crystal; symmetry; method; superconducting temperature at other mu star (0.10) [K]; superconducting temperature at other mu star (0.16) [K]
fluorite-type PtGa2; No. 225; PBEsol + spin-orbit coupling; 2.6; 1.2
rock-salt ScSe; Fm-3m; r2SCAN; 12; 8.7
hexagonal LaPd6Si4; No. 187; r2SCAN; 0.41; 0.00
tetragonal Ti2MnPt; No. 123; PBEsol + spin-orbit coupling; 2.0; 0.66
FeB-type LaCu; -; r2SCAN; 0.71; 0.16
hexagonal Hf; No. 194; r2SCAN; 5.3; 3.1
TiCu3; Pmmn; r2SCAN; 0.24; 0.00
tetragonal GeP; No. 107; r2SCAN; 0.48; 0.00